SevenNet-l3i5 (machine-learned potential) gives Li₂CdPbO₄ (space group P2/m) a volume per atom of 12.2 Å3/atom.
LDA predicts that ZrTaRu₂ (space group P4/mmm) (uniaxial strain ∥ [100]: +2.4%) has a volume per atom of 15.9 Å3/atom.
r2SCAN-L gives MgY2GaO (space group P4/mmm) a volume per atom of 18.9 Å3/atom.
PET-OMat-S (machine-learned potential) predicts that NiRu₃Co₂ (space group Amm2) (+3% (100) biaxial strain) has a volume per atom of 12.8 Å3/atom.
r2SCAN gives Al₃Te₂Se₂ (space group C2/m) a volume per atom of 23.7 Å3/atom.
r2SCAN predicts that SrHfO3 (space group Cmcm) has a volume per atom of 13.6 Å3/atom.
r2SCAN0 gives ordered Si₀.₇₅Ge₀.₂₅C (space group Amm2) (external pressure of 12 GPa) a volume per atom of 10.5 Å3/atom.
CHGNet 0.3.0 (machine-learned potential) predicts that WCrO₆ (space group P4/nmm) (external pressure of 10 GPa) has a volume per atom of 12.9 Å3/atom.